{"compound": "hydroxylated monoclinic HfO₂ (001) facet with 7.6 μ-OH groups per nm²", "system": "surface Hf atom (bonded to 6 O, and to O of the adsorbate; 1.1 Å below the adsorbate-free surface's top heavy atom) beside intact adsorbed iPrOH, at a coverage of 0.95/nm²", "method": "HSE06 ΔSCF on r2SCAN+rVV10 geometries", "remark": "its lab check passed, but had no case like this; less sure for a transition metal in a compound", "Hf 4f7/2 core-level shift with respect to the substrate line [eV]": 0.05}